According to HSE06 hybrid DFT, the point defect Hf_{Y} in C-type yttria (yttrium site having 6 oxygen neighbours, mean distance 2.28 Å, excess of spin-up over spin-down worth 1 μB at charge 0 and 0 μB at charge -1, charge 0 relaxed to a metastable form) has a (0/1-) charge transition level above the VBM of 5.33 eV and a (0/1-) charge transition level below the CBM of 0.32 eV.
At the r2SCAN meta-GGA level, the point defect Mo_{C} in cubic diamond (carbon) (lowest-energy configuration for each charge state) shows a (1+/0) charge transition level above the VBM of 0.28 eV, a pressure coefficient of ε(+1/0) − EV of 1 meV/GPa and a pressure coefficient of EC − ε(+1/0) of 4 meV/GPa.
According to HISS, Sb on La's site in hexagonal La2O3 (P-3m1) (net spin 1 μB at charge -1 and 0 μB at charge -2, in a metastable form at charge -1) (remark: one charge is never the lowest (negative U); this method missed its lab check) has a (1-/2-) charge transition level above the VBM of 3.77 eV and a (1-/2-) charge transition level below the CBM of 2.12 eV.
At the r²SCAN+rVV10 level, Te vacancy filled by CH2 in a freestanding 2H-MoTe2 monolayer (remark: such values missed their lab check) shows a (0/1-) charge transition level above the VBM of 1.23 eV, a (0/1-) charge transition level below the CBM of -0.06 eV and a (0/-1) transition level referenced to vacuum of -3.84 eV.
According to r2SCAN meta-GGA, a vacancy of Ge next to interstitial Li in diamond-cubic Ge (Fd-3m) (net spin 1 μB at charge -2 and 0 μB at charge -3) (remark: less sure for a partly filled level; depends on the cell's size; this method missed its lab check) has a (2-/3-) charge transition level above the VBM of 0.38 eV and a (2-/3-) charge transition level below the CBM of 0.07 eV.
At the rev-vdW-DF2 level, substitutional Co on the B site (Co_B) in freestanding monolayer h-BN (remark: such values missed their lab check) shows a (1+/0) charge transition level above the VBM of -0.40 eV, a (+1/0) transition level referenced to vacuum of -6.38 eV, a (0/1-) charge transition level above the VBM of 3.47 eV and a (0/-1) transition level referenced to vacuum of -2.50 eV.
According to r²SCAN+rVV10 on r²SCAN geometries, an extra rhodium atom in compacted amorphous SiO2 (averaged over cells with only the lowest-energy site of each counted) (remark: not checked against measurements; the glass is a bond-switching model; inside a band) has a (3+/2+) charge transition level above the VBM of -0.72 eV.
At the r2SCAN meta-GGA level, a C_{As}-V_{B} pair in cubic boron arsenide (F-43m, cubic) (lowest-energy configuration for each charge state) (remark: the spin is unsure; not checked against measurements) shows a (0/1-) charge transition level above the VBM of 0.39 eV, a pressure coefficient of ε(0/-1) − EV of 1 meV/GPa and a pressure coefficient of EC − ε(0/-1) of -8 meV/GPa.
At the HISS level, an O_{N}-H_{i} pair in beta-silicon nitride (P63/m, hexagonal) (N sublattice position coordinated by 3 Si atoms, mean separation 1.73 Å, total spin magnetization 0 μB (charge state +2), 1 μB (charge state +1)) (remark: one charge is never the lowest (negative U); the pair isn't bound at some charges; this method missed its lab check) shows a (2+/1+) charge transition level above the VBM of 4.57 eV and a (2+/1+) charge transition level below the CBM of 2.05 eV.
At the HSE06 hybrid DFT level, Li on Ga's site next to Zn on Ga's site in wurtzite GaN (P63mc) (net spin 2 μB at charge +1 and 1 μB at charge 0) shows a (1+/0) charge transition level above the VBM of 0.59 eV and a (1+/0) charge transition level below the CBM of 2.62 eV.
According to HISS, Ti on Hf's site next to interstitial N in monoclinic HfO2 (P21/c) (net spin 0 μB at charge -1 and 1 μB at charge -2, in a metastable form at charge -1) (remark: one charge is never the lowest (negative U); this method missed its lab check) has a (1-/2-) charge transition level above the VBM of 4.22 eV and a (1-/2-) charge transition level below the CBM of 2.35 eV.
At the r2SCAN meta-GGA level, Na on Zn's site next to a vacancy of Zn in zinc-blende ZnS (F-43m) (in its lowest form at each charge) (remark: the pair may not be bound; not checked against measurements) shows a (1-/3-) charge transition level above the VBM of 1.31 eV, a pressure coefficient of ε(-1/-3) − EV of 4 meV/GPa and a pressure coefficient of EC − ε(-1/-3) of 54 meV/GPa.
According to HSE06 hybrid DFT, the point defect F_{As} in ordered Ga0.875Al0.125As (F-43m, cubic) (ordered-alloy host, Wyckoff position 16e, coordinated by 1 Al and 3 Ga (mean bond length 2.45 Å)) (remark: spin-orbit coupling matters here, and is left out) has a (2+/0) charge transition level above the VBM of 0.66 eV and a (2+/0) charge transition level below the CBM of 0.83 eV.
At the DD-r²SCAN level, a vanadium atom occupying a Ti lattice site in rutile titania (total magnetization (μB): 1 for q = 0, 2 for q = -1) (remark: depends on the cell's size) shows a (0/1-) charge transition level above the VBM of 2.18 eV and a (0/1-) charge transition level below the CBM of 1.30 eV.
According to HISS, the point defect Pt_{i} in zinc-blende gallium(III) arsenide (total magnetization (μB): 1 for q = +1, 0 for q = 0) (remark: this method missed its lab check) has a (1+/0) charge transition level above the VBM of 0.38 eV and a (1+/0) charge transition level below the CBM of 1.34 eV.
At the r²SCAN+rVV10 with HSE06 band edges + a hydrogenic model with r²SCAN's band mass level, the point defect As_{S} in galena (lead(II) sulfide) (Fm-3m, cubic) (remark: spin-orbit coupling matters here, and is left out; this method missed its lab check) shows a (0/1-) charge transition level above the VBM of 0.00 eV and a (0/1-) charge transition level below the CBM of 0.80 eV.
At the dielectric-dependent range-separated hybrid r²SCAN level, an adatom of Al on free-standing monolayer SnS (puckered) (remark: one charge is never the lowest in HSE06 (negative U); such values missed their lab check) shows a (1+/0) charge transition level above the VBM of 2.00 eV, a (1+/0) charge transition level below the CBM of 1.08 eV, a (+1/0) transition level referenced to vacuum of -3.67 eV, a (0/1-) charge transition level above the VBM of 2.06 eV, a (0/1-) charge transition level below the CBM of 1.02 eV and a (0/-1) transition level referenced to vacuum of -3.61 eV.
At the r2SCAN meta-GGA level, P on Ge's site next to a vacancy of Ge in zinc-blende SiGe (F-43m) (an ordered alloy, net spin 1 μB at charge 0 and 0 μB at charge -1) (remark: the same atoms are lower as another defect; it has rearranged away from the named sites; this method missed its lab check) shows a (0/1-) charge transition level above the VBM of 0.37 eV and a (0/1-) charge transition level below the CBM of 0.41 eV.
According to G0W0@r²SCAN + r²SCAN relaxation energies, the point defect Au_{i} in ordered Ga0.25Al0.75P (P-43m, cubic) (ordered phase of the alloy) (remark: a lower state may be missing; spin-orbit coupling matters here, and is left out; less sure for a partly filled d or f shell; a charge may not be stable; not converged with the cell's size; not checked against measurements) has a (1+/0) charge transition level above the VBM of 1.83 eV and a (0/1-) charge transition level above the VBM of 1.85 eV.
At the HSE06 on r²SCAN geometries level, interstitially incorporated Mo in amorphous SrTiO3 (averaged over cells with only the lowest-energy site of each counted) (remark: not checked against measurements; a learned potential made the glass; charge or spin leaves the guest in some cells) shows a (3+/2+) charge transition level above the VBM of 3.57 eV and a (2+/1+) charge transition level above the VBM of 3.65 eV.
According to r²SCAN+rVV10 with HSE06 band edges, the point defect Pb_{Mg} in ordered Mg0.75Cd0.25Te (P-43m, cubic) (ordered phase of the alloy) (remark: spin-orbit coupling matters here, and is left out; a charge may not be stable; the host's gap may be too narrow) has a (2+/1+) charge transition level above the VBM of 0.28 eV and a (2+/1+) charge transition level below the CBM of 2.47 eV.
According to DD-RSH-CAM, the point defect Ta_{Zn} in ordered ZnSe0.25S0.75 (P-43m, cubic) (ordered phase of the alloy) (remark: spin-orbit coupling matters here, and is left out; less sure for a partly filled d or f shell) has a (0/1-) charge transition level above the VBM of 3.45 eV and a (0/1-) charge transition level below the CBM of 0.26 eV.
According to HISS, a Te_{Si}-C_{i} pair in diamond cubic silicon (Fd-3m, cubic) (total magnetization (μB): 1 for q = +1, 0 for q = 0) (remark: this method missed its lab check) has a (1+/0) charge transition level above the VBM of 0.86 eV and a (1+/0) charge transition level below the CBM of 0.56 eV.
According to HSE06 hybrid DFT, the point defect Ba_{Ta} in Aurivillius-phase SBT (Cmc21, orthorhombic) (remark: the host's gap is unsure) has a (1+/1-) charge transition level above the VBM of 1.20 eV, a (1+/1-) charge transition level below the CBM of 2.56 eV, a (1-/3-) charge transition level above the VBM of 1.87 eV and a (1-/3-) charge transition level below the CBM of 1.89 eV.
At the r2SCAN meta-GGA level, a C_{O}-Ga_{Si} pair in alpha-quartz silicon dioxide (P3221, trigonal) (lowest-energy configuration for each charge state) (remark: the pair may not be bound; not checked against measurements) shows a (1-/2-) charge transition level above the VBM of 5.05 eV.
At the r²SCAN with HSE06 band edges level, the point defect B_{i} in ordered In0.25Al0.75As (P-43m, cubic) (ordered phase of the alloy) (remark: a charge may not be stable; a lower state may be missing) shows a (3+/1+) charge transition level above the VBM of 0.09 eV and a (3+/1+) charge transition level below the CBM of 2.06 eV.
According to HISS, the point defect Cu_{Mg} in rock-salt magnesia (total magnetization (μB): 2 for q = +1, 1 for q = 0) (remark: this method missed its lab check) has a (1+/0) charge transition level above the VBM of 1.63 eV and a (1+/0) charge transition level below the CBM of 6.18 eV.
At the DD-RSH-CAM level, As on O's site in HfSiO4 (I41/amd) (remark: an unsure finite-size correction; the carriers may be the host's own; a charge may not be stable; this method missed its lab check) shows a (7+/5+) charge transition level above the VBM of 0.88 eV and a (7+/5+) charge transition level below the CBM of 8.01 eV.
According to DD-r²SCAN, a Ga_{Zn}-V_{Zn} pair in wurtzite zinc(II) oxide (P63mc, hexagonal) (total magnetization (μB): 1 for q = 0, 0 for q = -1) has a (0/1-) charge transition level above the VBM of 1.31 eV and a (0/1-) charge transition level below the CBM of 2.04 eV.
At the r2SCAN meta-GGA level, Ta on Hf's site next to interstitial H in HfZrO4 (Pc) (an ordered alloy, in its lowest form at each charge) (remark: not checked against measurements) shows a (0/1-) charge transition level above the VBM of 4.02 eV, a pressure coefficient of ε(0/-1) − EV of 19 meV/GPa and a pressure coefficient of EC − ε(0/-1) of -6 meV/GPa.
At the r²SCAN+rVV10 with HSE06 band edges level, the point defect Cl_{Sb} in ordered Ga0.5Al0.5Sb (P-4m2, tetragonal) (ordered phase of the alloy) (remark: spin-orbit coupling matters here, and is left out) shows a (2+/0) charge transition level above the VBM of 0.64 eV and a (2+/0) charge transition level below the CBM of 0.46 eV.
At the HSE06 + a hydrogenic model with r²SCAN's band mass level, Se on Sb's site in Al4Sb3As (P-43m) (an ordered alloy) (remark: spin-orbit coupling matters here, and is left out; this method missed its lab check) shows a (1+/0) charge transition level above the VBM of 1.40 eV and a (1+/0) charge transition level below the CBM of 0.02 eV.